DFT results

Q: What does r2SCAN meta-GGA give for orthorhombic Sr3CaCo4N4 in #47?
A: The cell volume per atom is 16.8 Å³ per atom.